α-GaN, Li–Si complex (LiGa–SiGa), charge +1, spin 1, about C1 symmetry, nucleus: Ga with 4 N at 1.92 to 1.98 Å, 1.94 Å from the atom with the most spin / PBEsol on HSE06 geometries (remark: the isotropic part lacks core polarization) / isotropic hf interaction constant a of ⁶⁹Ga: -36.8 MHz / anisotropic part (A∥ − a_iso)/2 of the ⁶⁹Ga hyperfine interaction: 0.75 MHz
Mo (No. 229), (100) cleavage with Ga replacing Mo atoms at the fracture plane, Ga coverage 2.52 atoms nm⁻² or 1 per 4 primitive 1×1 cells, no net cell charge, cleavage through a 1.58 Å interlayer gap / r²SCAN (remark: r2SCAN probably overstates the clean faces' magnetism) / cleavage stress σ at an opening of 0.25 Å (unrelaxed): 28.6 GPa / cleavage stress σ at an opening of 0.45 Å (unrelaxed): 37.7 GPa / cleavage stress σ at an opening of 0.65 Å (unrelaxed): 39.5 GPa / cleavage stress σ at an opening of 0.9 Å (unrelaxed): 36.4 GPa / cleavage stress σ at an opening of 1.4 Å (unrelaxed): 25.0 GPa / cleavage stress σ at an opening of 2.2 Å (unrelaxed): 11.1 GPa
Si diffusion along the coincidence interface of Al(111) with Ti-terminated TiN(111), matched at 13:12 surface cells, rotated by 16.1°, TiN strained by -1.7% and -1.7% / r²SCAN (remark: this method missed its lab check; an idealized interface) / Q = E_f + Em along [-101] (E_f = 0 if no defect must form): 1.54 eV / Q = E_f + Em along [1-21] (E_f = 0 if no defect must form): 1.54 eV
the aqueous cleavage of the Si-Si bond of Si(SiH3)F2-SiH3 (a cluster model of silicon) by HF2⁻, 1 further explicit water, etchant at 1 mol/L, associative path / r2SCAN-D4/SMD//B3LYP-D4 (remark: this method missed its lab check; with so few waters the separated reactants lie too high, so the etchant seems too reactive) / Gibbs free energy of association of the separated reactants into the reactant complex at 25 °C: 27.4 kJ/mol / ΔG(INT1, adduct) at 25 °C relative to separated reactants: -3.2 kJ/mol / Gibbs free energy of TS2 (Si–Si bond cleavage) relative to the separated reactants at 25 °C: 50.9 kJ/mol / Gibbs free energy of the second intermediate (bond cleaved, new group on the central atom) relative to the separated reactants at 25 °C: 45.5 kJ/mol / Gibbs free energy of the product complex relative to the separated reactants at 25 °C: -139.5 kJ/mol